First-principles data

Compound  Symmetry  System  Method  WF [eV]
AuMg2  P6222  (10-10)-oriented surface  r²SCAN  3.66
W5Mo  Cmmm  (331) surface  r2SCAN+rVV10  4.35
ZrTe2Se  P21/m  (102) surface  r2SCAN+D4  4.64
Al4AuSr  Cmcm  (021)-oriented surface  r²SCAN  3.14
Rh2MnSc  P4/mmm  (110)-oriented surface  r²SCAN  4.05
Nb13Ge3  Fm-3  (111)-oriented surface  r²SCAN  3.81
ZnAuMg  P4/nmm  (110)-oriented surface  r²SCAN  4.14
Pd6ZrSc  Fm-3m  (110)-oriented surface  r²SCAN  4.14
Rh3Ni2Y5  R-3m  (10-11)-oriented surface  r²SCAN  2.98
Be3Ni2Si  P3m1  (11-20)-oriented surface, NSP calculation  r²SCAN  5.00
Cr2MnO6  P42/mnm  (001)-oriented surface  r²SCAN  7.17
MgSi  P21/m  (10-2)-oriented surface  r²SCAN  3.06
Al2Y4O  I4/mmm  (001)-oriented surface  r²SCAN  3.06
Ta10Ga5GeC2  Pmma  (011) surface  r²SCAN  4.72
AuCu9Ca2  P-6m2  (11-20)-oriented surface  r²SCAN  3.91
LaCa2N2  P-3m1  (10-13)-oriented surface  r2SCAN+rVV10  2.97
Co2YB2  I4/mmm  (105)-oriented surface, NSP calculation  GGA-PBEsol  3.38
ErSrS2  R-3m  (10-14)-oriented surface  r²SCAN  1.77
Ga2Mg6N  P4/mmm  (111)-oriented surface  r²SCAN  3.60
In2PtRuMg2  P42/nnm  (210)-oriented surface  r²SCAN  3.96
AuBa  Cmcm  (150)-oriented surface  r²SCAN  2.34
Pd2Ba3  P-3m1  (01-13)-oriented surface  r²SCAN  2.29
CoFe5B2  I-4m2  (116)-oriented surface  r²SCAN  4.54
Mo3Ta  P4/mmm  (110)-oriented surface  r²SCAN  4.57
GaZnMg2  I4/mcm  (211)-oriented surface  r²SCAN  3.66
Os2B  P63/mmc  (20-21)-oriented surface  r²SCAN  5.17
GaSe2  Pnnm  (130)-oriented surface  r2SCAN+rVV10  5.71
B2 W0.5Mo0.5  Pm-3m  (221)-oriented surface  r²SCAN  4.21
ScNi2B2C  Cmcm  (131) surface, no spin  r²SCAN  4.54
Ti2CN  R-3m  (10-14)-oriented surface  r²SCAN  3.41
TcMo2Si  P42/mmc  (210)-oriented surface  r²SCAN  4.39
A15 Ta3Sb  -  (310)-oriented surface  r²SCAN  3.99